First-principles data

With DFT (r2SCAN), we obtain for NbAl$_{3}$ (#139) (D0_22, uniaxial-stress compression along [100], lateral stresses relaxed to zero) (remark: past the first instability in r2SCAN) a d$_{min}$(Nb–Al) at peak stress (neighbor pairs of the unstrained lattice) of 2.64 Å, a max. Nb-Al interatomic distance at max. stress (zero-strain neighbor list) of 3.01 Å, a minimum Al–Al distance at maximum stress among atoms that are neighbors in the unstrained crystal of 2.64 Å and a maximum Al-Al distance at maximum stress among pairs that are neighbors at zero strain of 2.98 Å.
Calculations on a Zn atom (bonded to 4 O; to 5 O without the defect; 2.37 Å from the defect) at an O vacancy holding one H (charge -1; as H on metal; the missing O was bonded to 4 Zn; nearest metals Zn at 1.6 Å, Zn at 1.8 Å, Zn at 1.8 Å, Zn at 2.5 Å and Zn at 3.4 Å) in Ga-Zn-O in the amorphous phase (Ga:Zn at. ratio 1:5) with DFT (r2SCAN) (remark: such values missed their lab check; a learned potential made the glass; metals trap two of the electrons, and in HSE06 such forms are almost never as stable as charge +1; the sign means little, as η is near 1) yield a C_Q(⁶⁷Zn) of 19.6 MHz and a η (EFG) of 0.98.